Computed values

Crystal; System; Functional; Remark; H-Ir ICOHP (avg.), added H attached to 1 Ir [eV]; Mean ICOBI per H–Ir bond, added H with 1 Ir neighbours
H-covered Ir(111) at a coverage of 3.9 H atoms/nm², starting from the clean surface; 0.76 nm² cell; r2SCAN+rVV10; from a provisional projection; -3.76; 0.63